First-principles data

* w-aluminum nitride, pair made of Sc incorporated on the Al sublattice and Ti incorporated on the Al sublattice, charge -1, spin 1, about Cs symmetry, nucleus: Al with 4 N at 1.84 to 1.90 Å, 3.16 Å from the atom with the most spin, mean of 2 alike: r²SCAN on HSE06 geometries (remark: the isotropic part lacks core polarization) isotropic ²⁷Al hyperfine coupling a 5.34 MHz, axial ²⁷Al hyperfine coupling b (A∥ = a + 2b) 0.55 MHz